## gaseous SeO⁺, doublet, cation of: selenium monoxide
ωB97X-D3(BJ) results
distance between the selenium and oxygen atoms: 1.565 angstrom

## gaseous SeO2, name: selenium dioxide
ωB97X-D3(BJ) results
central atom–ligand distance d(Se–O): 1.594 angstrom
oxygen–selenium–oxygen angle: 114 °

## gaseous SeO2Br, name: bromodioxoselenium
ωB97X-D3(BJ) results
central atom–ligand distance d(Se–O): 1.606 angstrom
distance between the selenium and bromine atoms: 2.349 angstrom
angle subtended at Se by Br and O: 107 °
oxygen–selenium–oxygen angle: 118 °

## gaseous SeOCl2, name: dichlorooxoselenium
ωB97X-D3(BJ) results
distance between the selenium and oxygen atoms: 1.588 angstrom
central atom–ligand distance d(Se–Cl): 2.181 angstrom
chlorine–selenium–chlorine angle: 96 °
angle subtended at Se by Cl and O: 105 °

## gaseous SeOF2⁺, doublet, cation of: difluorooxoselenium
ωB97X-D3(BJ) results
distance between the selenium and oxygen atoms: 1.705 angstrom
central atom–ligand distance d(Se–F): 1.661 angstrom
fluorine–selenium–fluorine angle: 96 °
angle subtended at Se by F and O: 100 °